Calculated properties

r2SCAN+rVV10 run on single Cl adatom on one-layer MoSe2 finished: distance to the nearest Se atom (at its lowest site) = 2.52 Å, height above the clean surface's outermost atom (at its lowest site) = 2.40 Å, Bader charge (at its lowest site) = -0.39 e, magnitude of its Hirshfeld spin moment (at its lowest site) = 0.44 μB